Computed values

Crystal; Space group; Case; Theory; Remark; Result
2H-GeSi; -; [0001] axis strained uniaxially by -2.4%; DFT (LDA); -; lowest optical phonon at the zone centre (negative if imaginary) 63.93 cm⁻¹
tetragonal KMgN2Y; P-4m2; at a pressure of 4 GPa; TPSS; -; theoretical band gap 1.4 eV
ilmenite magnesium metastannate; -; -; PET-OMat-S (machine-learned potential); -; volume 12 Å³/atom
orthorhombic CuGe2Pt; Pnnm; -; DFT-PBE; doubtful: it includes the strain energy of another functional's geometry; formation energy -0.2 eV/atom